Computed values

compound, symmetry, functional, remark, formation energy referenced to the I-4m2 phases of LaRuIrAs2 and LaRuIrP2 [meV per atom]
Ir2Ru2La2As3P, C2, GGA-PBEsol, doubtful: the cell and its end members may not have kept one structure, -2.231
IrRuLaAsP, C2221, HSE06 hybrid DFT, doubtful: the cell and its end members may not have kept one structure, -3.155